Calculated properties

PET-OMat-S (machine-learned potential) run on 211 MAX phase Ti₂AlC finished: formation enthalpy = -0.74 eV/atom
PBEsol run on MgCdSeTe (No. 160), -1% biaxial strain in the (10-10) plane finished: minimum optical phonon frequency ω_min at the Γ point (imaginary modes negative) = 35.52 cm^-1